First-principles data

Calculations on NO on C-type (bixbyite) Y2O3(111) after fluorination to 3.1 bridging F per square nanometre (not dissociated, surface concentration 0.52E14 cm-2) with r²SCAN+rVV10 yield a surface deformation energy of 0.03 eV, a distortion energy of the adsorbate, E_dist,ads of 0.00 eV, an interaction term of the adsorption energy, with adsorbate and surface in their deformed geometries of -0.54 eV, a nonlocal dispersion component of E_ads of -0.14 eV, a ZPE change on adsorption of 0.03 eV and a highest harmonic wavenumber of the adsorbate of 1838 cm⁻¹. Calculations on HBr adsorbed on an α-cristobalite SiO2(101) slab carrying 4.9 NH2 per nm² (not dissociated, surface concentration 0.61E14 cm-2) with r²SCAN+rVV10 (remark: the surface is metastable, as it has a lower form; at best metastable, as a reacted form is lower in r2SCAN+rVV10) yield a surface deformation energy of 0.04 eV, a distortion energy of the adsorbate, E_dist,ads of 0.01 eV, an interaction term of the adsorption energy, with adsorbate and surface in their deformed geometries of -0.48 eV, a nonlocal dispersion component of E_ads of -0.14 eV, a ZPE change on adsorption of 0.04 eV and a highest harmonic wavenumber of the adsorbate of 2270 cm⁻¹. Calculations on SiMe3Cl adsorbed on bare α-Al2O3(1-102) (not dissociated, surface concentration 0.82E14 cm-2) with r²SCAN+rVV10 (remark: at best metastable, as a reacted form is lower in r2SCAN+rVV10) yield a surface deformation energy of 0.11 eV, a distortion energy of the adsorbate, E_dist,ads of 0.12 eV, an interaction term of the adsorption energy, with adsorbate and surface in their deformed geometries of -1.14 eV and a nonlocal dispersion component of E_ads of -0.41 eV. With r²SCAN+rVV10, we obtain for enol-Hacac adsorbed on clean TaC(100) (not dissociated, surface concentration 0.78E14 cm-2) a surface deformation energy of 0.93 eV, a distortion energy of the adsorbate, E_dist,ads of 3.04 eV, an interaction term of the adsorption energy, with adsorbate and surface in their deformed geometries of -6.04 eV and a nonlocal dispersion component of E_ads of -0.64 eV. Calculations on ZrCl4 on the fully Ge–H terminated Ge(111) surface (not dissociated, surface concentration 0.80E14 cm-2) with r²SCAN+rVV10 yield a surface deformation energy of 0.03 eV, a distortion energy of the adsorbate, E_dist,ads of 0.09 eV, an interaction term of the adsorption energy, with adsorbate and surface in their deformed geometries of -0.55 eV, a nonlocal dispersion component of E_ads of -0.31 eV, a ZPE change on adsorption of 0.01 eV and a highest harmonic wavenumber of the adsorbate of 408 cm⁻¹. With r²SCAN+rVV10, we obtain for Si(OEt)4 adsorbed on a free monolayer of WSe2 (not dissociated, surface concentration 0.66E14 cm-2) a surface deformation energy of 0.00 eV, a distortion energy of the adsorbate, E_dist,ads of 0.09 eV, an interaction term of the adsorption energy, with adsorbate and surface in their deformed geometries of -0.79 eV and a nonlocal dispersion component of E_ads of -0.60 eV. Calculations on RuO4 on bare wurtzite-structured ZnO(10-10) (not dissociated, surface concentration 0.75E14 cm-2) with r²SCAN+rVV10 (remark: the gap nearly closes, so it's sensitive to the cell and method) yield a surface deformation energy of 0.25 eV, a distortion energy of the adsorbate, E_dist,ads of 0.12 eV, an interaction term of the adsorption energy, with adsorbate and surface in their deformed geometries of -1.67 eV, a nonlocal dispersion component of E_ads of -0.31 eV, a ZPE change on adsorption of 0.01 eV and a highest harmonic wavenumber of the adsorbate of 975 cm⁻¹. With r²SCAN+rVV10, we obtain for enol-Hacac adsorbed on clean IrO2(110) (not dissociated, surface concentration 0.83E14 cm-2) (remark: the thin slab distorts; at best metastable, as a reacted form is lower in r2SCAN+rVV10) a surface deformation energy of 0.75 eV, a distortion energy of the adsorbate, E_dist,ads of 4.29 eV, an interaction term of the adsorption energy, with adsorbate and surface in their deformed geometries of -8.67 eV and a nonlocal dispersion component of E_ads of -0.65 eV. Calculations on dicobalt hexacarbonyl tert-butylacetylene adsorbed on GaN(0001), with NH2 on three in four of the top Ga atoms and NH3 on the rest (not dissociated, surface concentration 0.95E14 cm-2) with r²SCAN+rVV10 (remark: the slab has an unscreened polarization field) yield a surface deformation energy of 0.03 eV, a distortion energy of the adsorbate, E_dist,ads of 0.02 eV, an interaction term of the adsorption energy, with adsorbate and surface in their deformed geometries of -0.90 eV and a nonlocal dispersion component of E_ads of -0.65 eV.